Calculated properties

CrNaSe2 in No. 164 by DSH -> calculated energy gap 1.86 eV
AgAl3CuInY3 in No. 174 by DFT-PBEsol -> calculated energy gap 0.00 eV
MgZrF6 in Fm-3m by AM05 -> calculated energy gap 6.81 eV
C8H9NSe in No. 2, (001) biaxial strain, ε = +1.5% by HSE06+D3(BJ) -> calculated energy gap 2.90 eV